Simulation summary

compound	space group	case	method	E_vac − E_F [eV]
IrV2O6	P42/mnm, tetragonal	(110) slab	r2SCAN	6.01
RhGa6	Ccce, orthorhombic	(111) slab	PBEsol	4.32
ScGa2	Imma	(112) surface	r2SCAN	4.07
Mn2Pd5Sn	Pbam	(010) surface	r2SCAN	4.67